First-principles data

At the DFT (r2SCAN) level, Sr2Ca (space group Cm) shows a volume of 52.2 Å³ per atom.
At the DFT (r2SCAN) level, La2Ir5P3 (space group Ibam) shows a mean interband ε2 from 800 to 2500 nm of 35.